DFT results

crystal; space group; case; theory; remark; result
Sc4GaAl3N8; Cm; neutral Ga_i defect, 32-atom cell, from the pure elements; HSE06 hybrid DFT; doubtful: it includes the strain energy of another functional's geometry; energy of formation 6.24 eV
InAl3As3Sb; Pm; Sn_Al defect (next to 4 As), 1 in 12; PET-OMat-S (machine-learned potential); -; substitution energy 1.02 eV
SiSO; I212121; -; HSE06 hybrid DFT; -; calculated bandgap energy 4.83 eV
Ba6O5F(010); C2/m; 17.4 Å film; HISS; doubtful: it includes the strain energy of another functional's geometry; γ_surf 0.88 J m-2
PtCu4; I4/m; (001) surface, 7.4 Å film; r2SCAN meta-GGA; -; "mean NN distance 2.518 angstrom; z_max − z_min of the slab's atomic positions 5.536 angstrom; separation of the closest pair of atoms 2.509 angstrom"
Ti3GaO(110); Cmcm; 5.9 Å film; DFT-LDA; -; work function φ 3.56 eV
Ca2Pt3PdSi4; C222; Sb_Si defect (site 2 of 3), 1 in 12; PET-OMat-S (machine-learned potential); -; substitution energy 1.06 eV
Rh4Ni; R-3m; -; DFT (PBEsol); -; formation energy from the elements 0.03 eV per atom